Computed values

DFT-PBEsol predicts that the (1 0 0) face of monoclinic Ti<sub>7</sub>C<sub>2</sub>N<sub>5</sub> in C2/m, monoclinic (slab thickness = 9.4 Å) has a surface energy of 2.2 J m-2.

DFT-PBEsol predicts that the (0 1 0) face of orthorhombic ZrNb<sub>3</sub> intermetallic in Cmmm, orthorhombic (slab thickness = 12.0 Å) (remark: doubtful) has a D(E) averaged from about 0.2 eV below to about 0.2 eV above E<sub>F</sub> of 1.531 states/eV per atom.

HSE06@PBE gives the (1 1 0) face of tetragonal Mg<sub>2</sub>SSe in P4/mmm, tetragonal (slab thickness = 13.3 Å) an EA of 2.8 eV.

DFT-PBEsol predicts that the (0 1 0) face of orthorhombic Si<sub>2</sub>As<sub>2</sub>O in Cmc2<sub>1</sub>, orthorhombic (slab thickness = 9.5 Å) has a work function φ of 4.8 eV.

DFT (LDA) gives S incorporated on the P sublattice (SP) (site 1 of 5) in monoclinic GaAl<sub>5</sub>P<sub>5</sub>As in Cm, monoclinic (x_S = 10%) a calculated largest gap near E<sub>F</sub> of 1.413 eV and a calculated E<sub>LUMO</sub> − E<sub>HOMO</sub> of 0.000 eV.

HSE06@PBE gives H4AsF in Cmc21 a calculated E<sub>g</sub> of 5.9 eV.

DFT-PBEsol gives a neutral missing Na atom (VNa) in trigonal cesium sodium chloride (Cs<sub>2</sub>NaCl<sub>3</sub>) in P-3m1, trigonal (24-atom simulation cell) an average outward displacement of the defect's nearest neighbors of 0.208 Å and a maximum atomic displacement in the host lattice of 0.231 Å.

DFT-PBEsol gives Se incorporated on the N sublattice (SeN) (next to 2 In and 4 Sc) in tetragonal scandium indium nitride (ScInN<sub>2</sub>) in P4/mmm, tetragonal (on 1 of 16 sublattice sites) a cell length a of 3.272 Å, a unit cell dimension c of 4.680 Å, an avg. dopant–NN distance (6 neighbors) of 2.531 Å and a relative change in mean atomic volume of 4.929 %.

DFT-PBE gives the (1 0 0) face of monoclinic yttrium gallium aluminum nitride (YGaAlN<sub>3</sub>) in P2<sub>1</sub>, monoclinic (slab thickness = 5.1 Å) a mean nearest-neighbour distance of 1.916 Å, a slab thickness between the outermost nuclei of 3.870 Å and a min. internuclear distance of 1.833 Å.

rev-vdW-DF2 gives a neutral Te vacancy (next to 3 W) in WTaTe4 in P-6m2 (24-atom cell) an average outward displacement of the defect's nearest neighbors of -0.190 Å and a maximum atomic displacement in the host lattice of 0.246 Å.

Stillinger-Weber (force field) gives orthorhombic Cd<sub>2</sub>STe in Pmn2<sub>1</sub>, orthorhombic a V/N of 29 A^3/atom.

PBE+D3 predicts that the (0001) face of alpha-quartz SiO<sub>2</sub> in P3<sub>2</sub>21, trigonal (slab thickness = 7.3 Å) has an E<sub>vac</sub> − E<sub>VBM</sub> of 8.5 eV. Experiment gives SiO2 (amorphous) an ionisation energy of 9.4 eV.